First-principles data

Ba2GaAsP (space group Pmmn), neutral As interstitial, 30-atom cell, from the pure elements by DFT-PBEsol → E_form 0.08 eV
ScVCr2O6 (space group R3), neutral Sc_V defect, vs. pure elements, 40 atoms/cell by DFT-PBEsol → E_form -3.13 eV
ordered Cd0.4Zn0.6Te (space group Cm), neutral V_Te defect (site 5 of 5), vs. pure elements, 30 atoms/cell by DFT-HSE06 → E_form 2.78 eV
YCu2Sb2S2O4 (space group I4/mmm), neutral V_Cu defect, vs. pure elements, 44 atoms/cell by r2SCAN+D3(BJ)-ATM+SOC (remark: doubtful: it includes the strain energy of another functional's geometry) → E_form 1.03 eV
La2IrPt3Ga4 (space group P-4m2), neutral H_i defect, vs. pure elements, 30 atoms/cell by r2SCAN+rVV10 → E_form 0.03 eV
BaCuSi (space group P2_13), neutral V_Si defect, vs. pure elements, 24 atoms/cell by r2SCAN+SOC (remark: doubtful: it includes the strain energy of another functional's geometry) → E_form 1.33 eV
Ge7Si5 (space group Pm), neutral Si_Ge defect (site 7 of 7), supercell of 24 atoms, under silicon-rich conditions by DFT-HSE06 (remark: doubtful: it includes the strain energy of another functional's geometry) → E_form 0.01 eV
In3GaTe2Se2 (space group R3m), neutral Se-on-Te antisite (site 1 of 2), 32-atom cell, from the pure elements by r2SCAN+D4+SOC (remark: doubtful: it includes the strain energy of another functional's geometry) → E_form -0.56 eV
CaYPd6 (space group P4/mmm), neutral Y_Pd defect (next to 4 Ca and 8 Pd), vs. pure elements, 32 atoms/cell by MACE-MPA-0 (machine-learned potential) → E_form -0.59 eV
ordered Rb0.8K0.2I (space group Immm), neutral V_I defect (site 3 of 3), vs. pure elements, 30 atoms/cell by DFT-r2SCAN → E_form 4.01 eV
Zr3Nb2Sn3 (space group P63/mcm), neutral Sn interstitial, 32-atom cell, from the pure elements by LAK (remark: doubtful: it includes the strain energy of another functional's geometry) → E_form 1.26 eV
Ti10CuSb5 (space group C2), neutral H_i defect, vs. pure elements, 32 atoms/cell by optPBE-vdW (remark: doubtful: it includes the strain energy of another functional's geometry) → E_form -0.25 eV
ScInW2O8 (space group P-3m1), neutral V_O defect (1-fold site), vs. pure elements, 36 atoms/cell by MS-PBEl (remark: doubtful: it includes the strain energy of another functional's geometry) → E_form 4.71 eV
In3Ga2Al2Sb7 (space group Cm), neutral V_In defect (site 2 of 3), vs. pure elements, 42 atoms/cell by PBEsol+D3(BJ) (remark: doubtful: it includes the strain energy of another functional's geometry) → E_form 2.26 eV
HfTi3C2Si2 (space group Pm), neutral V_Ti defect (site 3 of 3), vs. pure elements, 32 atoms/cell by DFT-HSE06 (remark: doubtful: it includes the strain energy of another functional's geometry) → E_form 4.55 eV
NbNi2Al3 (space group P4/mmm), neutral Al vacancy (8-fold site), 24-atom cell, from the pure elements by TM (remark: doubtful: it includes the strain energy of another functional's geometry) → E_form 3.23 eV